DFT results

* PtCoZr₂ in Amm2: r2SCAN meta-GGA shortest Zr–Co distance 2.64 Å, shortest Co–Pt distance 2.77 Å